compound; space group; case; theory; result
Al3GaAs4; Pm-3m; -; PET-MAD-S 1.6 (machine-learned potential); volume 18.4 Å³ per atom
AlCu; #187; neutral vacant Al site, periodic cell with 36 atoms; GGA-PBE; "average outward breathing displacement of the defect's nearest neighbours -0.033 angstrom; max. displacement of host atoms 0.066 angstrom"
Ti3Sn3N8; #174; C-for-N substitution (next to 3 Ti), 4.17% C doping; GGA-PBE; "lattice parameter along the a axis 8.685 angstrom; length of lattice vector c 3.371 angstrom; average distance from the impurity site to the 3 nearest atoms 2.010 angstrom; volume change per atom 0.921 %"
NiAl5; P2/m; (001) surface, 6.5 Å film; r²SCAN; WF 4.13 eV
HfW5N6 (10-10) surface; #162; film 4.3 angstroms in thickness; SevenNet-l3i5 (machine-learned potential); E_surf 1.93 J/m²
gallium(III) phosphide (GaP); -; As-for-P substitution, sublattice concentration 1/16; GGA-PBEsol; substitution energy E_sub 0.23 eV
3C-aluminum nitride; -; neutral vacant Al site, periodic cell with 54 atoms; LDA; "total spin moment per cell 3 μB; largest on-site spin moment 0.614 μB"
Pb3SSe2 (11-20) surface; #164; film 8.7 angstroms in thickness; GGA-PBE; "avg. NN distance r_NN 2.819 angstrom; film thickness (nucleus to nucleus) 6.513 angstrom; closest atom–atom distance 2.752 angstrom"